Computed values

According to PBEsol, volume diffusion of Ag in BCC Mo (remark: the same calculation in r2SCAN missed its lab check) has a migration energy of the substitutional silver–molybdenum vacancy complex of 1.30 eV.